Au₆Ba₂MgSi [R3̄m, no. 166], silver at the gold position (Ag_Au), on 1 of 18 sublattice sites
functional: PBEsol
substitution energy: 0.56 eV

HfNi₂Si₂ [I4/mmm, no. 139], magnesium at the hafnium position (Mg_Hf), on 1 of 5 sublattice sites
functional: HSEsol
density of states within about 0.4 eV of the Fermi level: 0.333 states/eV per atom

6R-S₂Ta, cerium at the tantalum position (Ce_Ta) (site 2 of 2), on 1 of 8 sublattice sites
functional: HSE06+D3(BJ)
substitution energy: 0.33 eV

Pt5Se9Te [Cm], sheet, 1 layer
functional: r2SCAN+D3(BJ)
mean distance to the nearest neighbour: 2.514 Å
height between the outermost atoms: 2.983 Å
lattice constant a: 3.714 Å
lattice constant b: 32.15 Å

Ba₂LaNbO₆ [C2/m, no. 12], zinc at the niobium position (Zn_Nb), on 1 of 4 sublattice sites
functional: r2SCAN
remark: doubtful
calculated widest gap near the Fermi level: 3.228 eV

IrNi₂PdSi₂ [P4mm, no. 99], neutral palladium-on-iridium antisite (Pd_Ir), 24-site supercell, all Δμ = 0 relative to the elemental phases
functional: PET-OMat-S (machine-learned potential)
formation energy: -0.53 eV

Ba₄O₁₅SrTa₄ [P3̄m1, no. 164]
functional: HSE06
remark: doubtful: the cell and its end members may not have kept one structure
energy of mixing from Ba5Ta4O15 and Sr5Ta4O15 in the P-3m1 structure: -1.344 meV/atom

Cu₂LuSi₂ [I4/mmm, no. 139], neutral copper-on-silicon antisite (Cu_Si), 25-atom host supercell
functional: r2SCAN-L
density of states within about 0.4 eV of the Fermi level: 0.282 states/eV per atom